First-principles data

r2SCAN meta-GGA gives a La substitutional in carbon (C) [Fd-3m] (charge -1) a distance from La to C (the 4 nearest C) of 2.05 Å and a stretching force constant between La and C (the 4 nearest C) of 22.1 eV/Å².

r2SCAN meta-GGA predicts that La incorporated on the Si sublattice in 4H-silicon carbide [P63mc] (4H polytype, quasi-cubic (k) Si site, charge -1) has a distance from La to C (the 3 nearest C) of 2.31 Å, a stretching force constant between La and C (the 3 nearest C) of 10.2 eV/Å², a distance from La to C (the 4th nearest C) of 2.33 Å and a stretching force constant between La and C (the 4th nearest C) of 9.3 eV/Å².